Simulation summary

Q: What does PBEsol give for Os8Al (No. 139)?
A: The mass density is 20.20 g/cm3, the average nearest-neighbor distance is 2.574 Å, the length of lattice vector a is 9.554 Å, the c-axis lattice parameter is 2.790 Å and the average Os-site bond length (first coordination sphere) is 2.763 Å.

Q: What does r2SCAN give for In7Zn5 (No. 25) (at the lattice parameters of In7Sn5)?
A: The average nearest-neighbor distance is 2.835 Å and the average Zn-site bond length (12 nearest neighbors) is 3.149 Å.